Calculated properties

- interstitially incorporated O₂ molecule in amorphous indium-zinc oxide (In:Zn molar ratio of 5:1), at the edge of a void, where it stays an S = 1 O₂ molecule at net charge 0, neither O attached to a metal atom: HISS (remark: a learned potential made the glass; not checked against measurements, and a related check on crystals missed; one site in one model; includes a lasting rearrangement of the glass) effective correlation energy U 0.02 eV
- nitrogen substituting for oxygen in amorphous indium zinc oxide with In:Zn = 1:5, on a fourfold-coordinated O site with Zn neighbors at 1.95, 1.96, 1.96 and 2.01 Å in the defect-free host: HISS (remark: a learned potential made the glass; not checked against measurements, and a related check on crystals missed; a single hole may be bound too weakly; one site in one model) effective correlation energy U -0.35 eV
- O-site N dopant in amorphous InGaZnO (In/Ga/Zn = 5/1/6), O site, d(O–Zn) = 1.94, 1.97, 2.03 Å and d(O–In) = 2.10 Å in the defect-free cell: DFT-r2SCAN (remark: a learned potential made the glass; not checked against measurements, and a related check on crystals missed; a single hole may be bound too weakly; one site in one model; in a larger cell the conduction band may take its electrons) effective correlation energy U 0.36 eV
- +2 charge state of a peroxide created by self-trapping of holes in a-In-Zn-O (In-to-Zn ratio of 1 to 2), within a few Å of a VBM O site, initial bonds: O–Zn 1.87 Å, O–Zn 1.90 Å, O–Zn 1.92 Å: HSE06 (relaxed in HSE06) (remark: a learned potential made the glass; not checked against measurements, and a related check on crystals missed; one site in one model) effective correlation energy U -0.67 eV
- interstitial H near the interface of Al2O3 on GaN(0001), 5.1 Å into the amorphous Al2O3 from interface 1, the Ga face, (0001), of GaN against Al2O3, bonded to 1 O at charge +1, bonded to 1 Al at charge -1: HISS (remark: one site in one model; includes a wider rearrangement of the stack; the H stays a proton, with its electrons on the stack's own atoms; the same calculation in HSE06 missed its lab check) effective correlation energy U (charge 0) -4.12 eV
- a Ga dangling bond (backed by three N) near the interface of SiO2 on the polar faces of GaN, 0.6 Å into the GaN from interface 1, the Ga face, (0001), of GaN against SiO2: DFT-r2SCAN (remark: one site in one model; the same calculation in HSE06 failed its lab check on Si and SiC) effective correlation energy U (charge 0) 0.67 eV
- peroxide defect formed by hole self-trapping (charge state +2) in amorphous In-Ga-Zn-O (In:Ga:Zn = 1:3:2), on atoms within a few Å of an O site at the top of the valence band, originally bonded to Zn at 1.93 Å, Zn at 2.07 Å, In at 2.09 Å, Zn at 2.14 Å: DFT-r2SCAN (remark: a learned potential made the glass; not checked against measurements, and a related check on crystals missed; a single hole may be bound too weakly; one site in one model; the holes would rather be in the valence band) effective correlation energy U 0.10 eV
- (O₂)_i in low-density a-InGaZnO₄ (ρ = 5.53 g cm⁻³), at the edge of a void, where it stays an S = 1 O₂ molecule at net charge 0, neither O attached to a metal atom: DFT-HSE06 (remark: a learned potential made the glass; not checked against measurements, and a related check on crystals missed; one site in one model; includes a lasting rearrangement of the glass) effective correlation energy U 0.75 eV
- substitutional Si on the C site near the SiO₂/4H-SiC(112̄0) interface, on the 4H-SiC side, 2.0 Å from interface 2, site with 4 Si nearest neighbors: DFT-r2SCAN (remark: one site in one model; the same calculation in HSE06 missed its lab check) effective correlation energy U (charge 0) 2.55 eV, effective correlation energy U (charge -1) 0.35 eV
- H_i near the a-Hf₀.₅Zr₀.₅O₂/a-SiO₂ interface, 0.1 Å deep in the amorphous Hf₀.₅Zr₀.₅O₂ measured from interface #1, number of bonds: 1 to O for charge +1 e, 1 to Hf for charge -1 e: DFT-r2SCAN (remark: one site in one model; includes a wider rearrangement of the stack; not converged with the cell's size; its depth differs with its charge; the same calculation in HSE06 missed its lab check) effective correlation energy U (charge 0) -3.45 eV
- oxygen vacancy near the interface of silicon (001) with HfO₂, 1.0 Å into the amorphous HfO2 from interface 2, the lower (001) face of Si against HfO2, at a site bonded to 1 Hf + 1 Si: HISS (remark: one site in one model; a lower structure may be missing; the same calculation in HSE06 missed its lab check) effective correlation energy U (charge +1) 0.18 eV
- an N vacancy near the interface of Si3N4 on the polar faces of Al0.25Ga0.75N, 4.0 Å into the amorphous Si3N4 from interface 2, the N face, (000-1), of Al0.25Ga0.75N against Si3N4, at a site bonded to 3 Si: HISS (remark: one site in one model; not converged with the cell's size; the same calculation in HSE06 missed its lab check) effective correlation energy U (charge +2) -1.04 eV
- N on O's site in amorphous In-Ga-Zn oxide (In:Ga:Zn = 2:1:2), at an O site originally bonded to Zn at 2.01 Å, In at 2.08 Å, In at 2.19 Å, In at 2.24 Å: HISS (remark: a learned potential made the glass; not checked against measurements, and a related check on crystals missed; a single hole may be bound too weakly; one site in one model) effective correlation energy U -0.79 eV
- missing O atom near the interface of amorphous Al₂O₃ with amorphous SiO₂, layer: amorphous Al₂O₃, distance from interface 2: 2.1 Å, bonded atoms: 3 Al: DFT-r2SCAN (remark: one site in one model; the same calculation in HSE06 missed its lab check) effective correlation energy U (charge -1) 0.10 eV
- missing O atom near the interface of amorphous HfO₂ with amorphous InGa₃Zn₂O₈, interface 1, depth 2.5 Å into a-InGa₃Zn₂O₈, CN(Ga) = 2, CN(In) = 1: DFT-HSE06 (remark: one site in one model; includes a wider rearrangement of the stack; not converged with the cell's size; a lower structure may be missing; this method missed its lab check) effective correlation energy U (charge +1) -0.91 eV
- interstitially incorporated O₂ molecule in amorphous gallium-zinc oxide (Ga:Zn molar ratio of 1:1), at the edge of a void, where it stays an S = 1 O₂ molecule at net charge 0, neither O attached to a metal atom: DD-PBE0 (remark: a learned potential made the glass; not checked against measurements, and a related check on crystals missed; one site in one model) effective correlation energy U 0.08 eV
- missing N atom near the interface of amorphous Al₂O₃ with amorphous Si₃N₄, interface 2, depth 0.2 Å into a-Si₃N₄, CN(Al) = 2, CN(Si) = 2: DFT-r2SCAN (remark: one site in one model; the defect moves or rebonds away from this site; includes a wider rearrangement of the stack; not converged with the cell's size; the same calculation in HSE06 missed its lab check) effective correlation energy U (charge +2) -1.93 eV
- an interstitial O2 molecule in amorphous In-Ga-Zn oxide (In:Ga:Zn = 2:1:3), mean over sites beside voids: HISS (remark: a learned potential made the glass; not checked against measurements, and a related check on crystals missed) effective correlation energy U 0.19 eV
- nitrogen incorporated in place of oxygen in the amorphous In₂O₃ network, on a threefold-coordinated O site with In neighbors at 2.09, 2.14 and 2.17 Å in the pristine host: DFT-HSE06 (remark: a learned potential made the glass; not checked against measurements, and a related check on crystals missed; a single hole may be bound too weakly; one site in one model) effective correlation energy U -0.21 eV
- nitrogen substituting for oxygen in amorphous gallium zinc oxide with Ga:Zn = 2:1, O site coordinated by two Ga (1.94, 2.13 Å) and two Zn (1.97, 1.98 Å) in the pristine host: DD-PBE0 (remark: a learned potential made the glass; not checked against measurements, and a related check on crystals missed; a single hole may be bound too weakly; one site in one model) effective correlation energy U -0.30 eV
- interstitial O₂ in amorphous InGaZnO_x (In:Ga:Zn = 3:2:1), mean across sites adjacent to voids: DFT-r2SCAN (remark: a learned potential made the glass; not checked against measurements, and a related check on crystals missed) effective correlation energy U 0.20 eV
- a Si dangling bond (backed by one Ge, one O and one Si) near the interface of SiO2 on Si0.5Ge0.5(001) strained to Si, 0.7 Å into the Si0.5Ge0.5 from interface 2: HISS (remark: one site in one model; the same calculation in HSE06 failed its lab check on Si and SiC) effective correlation energy U (charge 0) 1.01 eV
- an interstitial O2 molecule in amorphous In-Ga oxide (In:Ga = 1:1), at a site beside a void where it rests at charge 0 as a triplet O2 molecule, with O bonded to In at 2.43 Å, and O bonded to In at 2.42 Å: DFT-r2SCAN (remark: a learned potential made the glass; not checked against measurements, and a related check on crystals missed; one site in one model) effective correlation energy U 0.59 eV
- a-In-Ga-Zn-O (In:Ga:Zn = 10:1:1) containing an O_i defect, at a site where it rests at charge 0 as a peroxide ion, with O bonded to In at 2.24 Å, Ga at 2.26 Å, In at 2.27 Å, and O bonded to In at 2.14 Å, In at 2.29 Å: HISS (remark: a learned potential made the glass; not checked against measurements, and a related check on crystals missed; a single hole may be bound too weakly; one site in one model) effective correlation energy U -0.57 eV
- nitrogen substituting for oxygen in amorphous gallium zinc oxide with Ga:Zn = 1:5, parent site O, CN = 3: Ga (1.81 Å), Zn (1.86 Å), Zn (1.92 Å): DFT-HSE06 (remark: a learned potential made the glass; not checked against measurements, and a related check on crystals missed; a single hole may be bound too weakly; one site in one model; includes a lasting rearrangement of the glass) effective correlation energy U -0.18 eV
- a-In-Ga-Zn-O (In:Ga:Zn = 1:2:1) containing an O_i defect, at a site where it rests at charge 0 as a peroxide ion, with O bonded to Zn at 2.00 Å, Zn at 2.03 Å, Zn at 2.14 Å, and O bonded to Ga at 2.03 Å: DD-PBE0 (remark: a learned potential made the glass; not checked against measurements, and a related check on crystals missed; a single hole may be bound too weakly; one site in one model) effective correlation energy U -1.38 eV
- O vacancy near the interface of amorphous HfO₂ on single-layer WSe₂, layer: amorphous HfO₂, distance from interface 2: 2.0 Å, bonded atoms: 3 Hf: HISS (remark: one site in one model; the defect moves or rebonds away from this site; a lower structure may be missing; the same calculation in HSE06 missed its lab check) effective correlation energy U (charge +1) -2.17 eV
- O-site N dopant in amorphous InGaZnO (In/Ga/Zn = 2/2/1), O site with initial bond lengths O–In = 2.12, 2.19, 2.25 Å and O–Zn = 2.13 Å: HISS (remark: a learned potential made the glass; not checked against measurements, and a related check on crystals missed; a single hole may be bound too weakly; one site in one model) effective correlation energy U -0.34 eV
- nitrogen substituting for oxygen in amorphous indium zinc oxide with In:Zn = 2:1, on a fourfold-coordinated O site with Zn (2.07, 2.10 Å) and In (2.17, 2.32 Å) neighbors in the defect-free host: HSE06 (relaxed in HSE06) (remark: a learned potential made the glass; not checked against measurements, and a related check on crystals missed; one site in one model) effective correlation energy U -0.03 eV
- interstitial O near the interface of SiO2 on Si3N4, 2.9 Å into the amorphous Si3N4 from interface 1, bonded to 2 Si at charge +1, bonded to 2 Si at charge -2: DFT-HSE06 (remark: one site in one model; includes a wider rearrangement of the stack; not converged with the cell's size; this method missed its lab check) effective correlation energy U (charge 0) 2.68 eV, effective correlation energy U (charge -1) -0.33 eV
- missing O atom near the interface of amorphous Al₂O₃ with amorphous In₃GaZn₂O₈, layer: amorphous Al₂O₃, distance from interface 1: 3.2 Å, bonded atoms: 3 Al: DFT-HSE06 (remark: one site in one model; not converged with the cell's size; a lower structure may be missing; this method missed its lab check) effective correlation energy U (charge +1) -1.74 eV
- near-interface O interstitial in SiO₂/Si(110), interface 1, 0.3 Å deep in Si, 3 bonded Si neighbours when charged +2, 2 when charged 0: DFT-HSE06 (remark: one site in one model; its depth differs with its charge; this method missed its lab check) effective correlation energy U (charge +1) -1.61 eV